{"formula": "Ni₂Au", "sg": "I4/mmm", "case": "no spin", "xc": "DFT (PBEsol)", "cell volume per atom [Å³/atom]": 13}
{"formula": "Ru₂TaTi", "sg": "P2/m", "case": "on the lattice of TiTaAl2", "xc": "DFT (PBE)", "DOS near E_F (about ±0.2 eV) [states/eV per atom]": 1.139, "average Fermi velocity [10⁵ m/s]": 2.983}
{"formula": "Sb₂Te₃", "case": "two-dimensional crystal", "xc": "DFT (PBEsol)", "CBM depth below vacuum [eV]": 4.3}
{"formula": "MgGeN₂", "sg": "R3m", "xc": "PET-OMat-S (machine-learned potential)", "remark": "without LO-TO splitting", "highest phonon wavenumber at q = 0 (without LO–TO splitting) [cm^-1]": 784}